Simulation summary

According to HSE06 on r2SCAN geometries, an O atom (bonded to 2 In and 1 Ga; to 2 In and 2 Ga without the defect; 2.53 Å from the defect) at an O vacancy holding one H (charge -1; as H on metal; the missing O was bonded to 3 Ga; nearest metals Ga at 1.9 Å, Ga at 2.4 Å, Ga at 2.5 Å, Ga at 2.7 Å and Zn at 3.4 Å) in non-crystalline InGaZnO4 formed by cooling at 3 kelvin per picosecond (remark: such values missed their lab check; a learned potential made the glass; it may ionize in a larger cell; metals trap two of the electrons, and in HSE06 such forms are almost never as stable as charge +1) has a ¹⁷O quadrupole coupling constant (C_Q) of 4.24 MHz.